crystal, space group, case, theory, remark, result
InN5Sc3Y, R3m, -, DFT-PBEsol, -, effective mass of electrons 0.35 m_0
HfS2Se2Sn, -, "2D sheet, uniaxial strain of +1.6% in the sheet plane, transverse to the shortest primitive vector", DFT-HSE06, -, computed minimum vertical band gap 1.091 eV
Cl4HgZn, P-4m2, cell parameters taken from CdHgCl4, PBE+D3(BJ), -, computed energy gap 1.81 eV
CdH2O4Si, Pm, -, DFT (LDA), -, E_form -1.89 eV per atom
high quartz (O2Si), -, +1.5% [1-100]/[11-20] shear strain, PET-OMAD-S (machine-learned potential), -, strain energy 0.501 meV atom⁻¹; τ 0.778 GPa
Pb2HfTiO6, I4/m, -, HSEsol, -, computed energy gap 3.43 eV
CuInPI, I212121, -, revPBE, doubtful: the differences between the cells may be largely numerical noise or rounding, effective mass of electrons 0.07 m_0
Nb3ReS4Se4, P3m1, "under biaxial strain of +2% in the (0001) plane, other dimensions fixed", GFN1-xTB (tight binding), doubtful: it relaxed to a cell whose proportions differ from the given one's by over 8%, DOS within ~0.4 eV of EF 0.921 states/eV per atom; strain energy 5.198 meV atom⁻¹; mean in-plane normal stress in the tension-positive convention 2.169 GPa